## four-coordinate vacancy next to La in HfO₂ (Δμ(O) = −4.1 eV)
VASP (PBEsol, Makov-Payne) results
remark: Fermi level 2 eV below the conduction edge
formation energy of the defect: 2.68 eV